1. tetragonal Ga2AlAs3 [I-4m2]: DFT-PBE frequency of the lowest Γ-point optical mode (negative values denote imaginary frequencies) 72.71 cm⁻¹
2. hexagonal HfMoN2 [P-6m2]: DFT-PBE frequency of the lowest Γ-point optical mode (negative values denote imaginary frequencies) 86.07 cm⁻¹
3. Hf2Si2SeS [P4mm]: DFT-PBE frequency of the lowest Γ-point optical mode (negative values denote imaginary frequencies) 94.34 cm⁻¹
4. orthorhombic ordered Cd0.4Hg0.4Zn0.2Te [Imm2]: PET-OMat-S (machine-learned potential) frequency of the lowest Γ-point optical mode (negative values denote imaginary frequencies) 22.56 cm⁻¹
5. monoclinic PtAs2 [C2/c]: PET-OMat-S (machine-learned potential) frequency of the lowest Γ-point optical mode (negative values denote imaginary frequencies) 64.73 cm⁻¹
6. CoCu2Al [R-3m]: EAM (force field) frequency of the lowest Γ-point optical mode (negative values denote imaginary frequencies) 69.82 cm⁻¹
7. hexagonal PdPt5 [P-6m2]: SevenNet-l3i5 (machine-learned potential) frequency of the lowest Γ-point optical mode (negative values denote imaginary frequencies) 33.04 cm⁻¹
8. cubic CaSO4 [F-43m]: RPBE frequency of the lowest Γ-point optical mode (negative values denote imaginary frequencies) -37.72 cm⁻¹, ε∞ (isotropic average) 1.826, directionally averaged long-wavelength refractive index 1.351, linear birefringence (e-ray index minus o-ray index) 0.000; vs expt.: CaSO4 (anhydrite, Cmcm): electronic permittivity 2.5 (polycrystal, optical frequencies), refractive index 1.58 (at 589 nm, natural mineral), size of the birefringence 0.044 (at 589 nm, gamma minus alpha)
9. tetragonal GaInNSb [P4/mmm]: DFT-PBEsol frequency of the lowest Γ-point optical mode (negative values denote imaginary frequencies) -343.2 cm⁻¹
10. Si5Ge3 [P-43m]: DFT (r2SCAN) frequency of the lowest Γ-point optical mode (negative values denote imaginary frequencies) 111.3 cm⁻¹
11. cubic Li2AuSn [F-43m]: PET-OMat-S (machine-learned potential) frequency of the lowest Γ-point optical mode (negative values denote imaginary frequencies) 108.6 cm⁻¹
12. GeSe2, sheet: PW91 frequency of the lowest Γ-point optical mode (negative values denote imaginary frequencies) 103.1 cm⁻¹
13. rock-salt LiCl [Fm-3m], -2% biaxial strain in the (001) plane: DFT-PBEsol frequency of the lowest Γ-point optical mode (negative values denote imaginary frequencies) 164.4 cm⁻¹, ε∞ (isotropic average) 3.105, directionally averaged long-wavelength refractive index 1.762, linear birefringence (e-ray index minus o-ray index) 0.006; vs expt.: unstrained LiCl (Fm-3m): electronic permittivity 2.7 (table mostly at 300 K); unstrained LiCl (NaCl type, Fm-3m): refractive index 1.662 (at 589 nm, 291 K)
14. orthorhombic ordered Hf0.6Zr0.4N [Immm]: SevenNet-l3i5 (machine-learned potential) frequency of the lowest Γ-point optical mode (negative values denote imaginary frequencies) 86.23 cm⁻¹
15. rhombohedral Bi2FeAlO6 [R3]: MACE-MPA-0 (machine-learned potential) frequency of the lowest Γ-point optical mode (negative values denote imaginary frequencies) 76.96 cm⁻¹
16. S [P3221], -1.5% uniaxial strain along [1-100]: PBE+D3(BJ) frequency of the lowest Γ-point optical mode (negative values denote imaginary frequencies) 135.8 cm⁻¹
17. In3AsSb2 [Imm2], +0.75% uniaxial strain along [100]: DFT-PBE frequency of the lowest Γ-point optical mode (negative values denote imaginary frequencies) 40.17 cm⁻¹
18. orthorhombic LiCaN [Pnma]: DFT-PBEsol frequency of the lowest Γ-point optical mode (negative values denote imaginary frequencies) 128.7 cm⁻¹, ε∞ (isotropic average) 5.917, directionally averaged long-wavelength refractive index 2.433
19. cubic TaZn2 [Fd-3m]: revPBE frequency of the lowest Γ-point optical mode (negative values denote imaginary frequencies) 104.8 cm⁻¹
20. trigonal Zr3Si5C8 [P3m1], under uniaxial strain of +1% in the [0001] direction: DFT-PBE frequency of the lowest Γ-point optical mode (negative values denote imaginary frequencies) -27.93 cm⁻¹
21. trigonal AuNiPdSn [P3m1]: SevenNet-l3i5 (machine-learned potential) frequency of the lowest Γ-point optical mode (negative values denote imaginary frequencies) 64.27 cm⁻¹
22. hexagonal ordered W0.5Mo0.5Te2 [P-6m2]: PBEsol+D3(BJ) frequency of the lowest Γ-point optical mode (negative values denote imaginary frequencies) 37.47 cm⁻¹
23. 8H-ZnS [P6_3mc]: DFT-PBEsol frequency of the lowest Γ-point optical mode (negative values denote imaginary frequencies) 28.54 cm⁻¹, ε∞ (isotropic average) 6.047, directionally averaged long-wavelength refractive index 2.459, linear birefringence (e-ray index minus o-ray index) 0.006; vs expt.: ZnS (phase not stated): refractive index 2.37 (bulk value); ZnS (wurtzite, P63mc): size of the birefringence 0.004 (single crystal, at 1400 nm); ZnS (zincblende, F-43m): electronic permittivity 5.105 (polycrystal, CVD multispectral grade, high-frequency limit)
24. alpha-Ti, +1.5% [1-100] uniaxial strain, lateral dimensions fixed: DFT (r2SCAN) frequency of the lowest Γ-point optical mode (negative values denote imaginary frequencies) 149.0 cm⁻¹
25. cubic Pt3Hg [Pm-3m], +1.6% biaxial (111) strain at constant perpendicular cell length: DFT (r2SCAN) frequency of the lowest Γ-point optical mode (negative values denote imaginary frequencies) 84.33 cm⁻¹
26. cubic ordered MgSe0.75S0.25 [Pm-3m], under +1.2% shear between [001] and [110]: DFT-PBE frequency of the lowest Γ-point optical mode (negative values denote imaginary frequencies) 80.49 cm⁻¹, ε∞ (isotropic average) 6.248, directionally averaged long-wavelength refractive index 2.500
27. tetragonal PtZn3Se3Te [P4/mmm]: PET-OMat-S (machine-learned potential) frequency of the lowest Γ-point optical mode (negative values denote imaginary frequencies) -44.49 cm⁻¹
28. rhombohedral LiVO2 [R-3m], under uniaxial strain of -3% in the [0001] direction: DFT-PBEsol frequency of the lowest Γ-point optical mode (negative values denote imaginary frequencies) 304.4 cm⁻¹
29. hexagonal La5Pb3Br [P6_3/mcm]: DFT (r2SCAN) frequency of the lowest Γ-point optical mode (negative values denote imaginary frequencies) 38.29 cm⁻¹
30. hexagonal ordered W0.5Mo0.5Se2 [P-6m2]: optB88-vdW frequency of the lowest Γ-point optical mode (negative values denote imaginary frequencies) 21.98 cm⁻¹
31. cubic Sr2CaMoO6 [Fm-3m], in the unit cell of Ba2CaMoO6: DFT-PBEsol frequency of the lowest Γ-point optical mode (negative values denote imaginary frequencies) -170.5 cm⁻¹, ε∞ (isotropic average) 4.745, directionally averaged long-wavelength refractive index 2.178, linear birefringence (e-ray index minus o-ray index) 0.000
32. CsAg2In2As3 [P-4m2], +0.75% biaxial strain in the (001) plane: SevenNet-0 (machine-learned potential) frequency of the lowest Γ-point optical mode (negative values denote imaginary frequencies) 11.43 cm⁻¹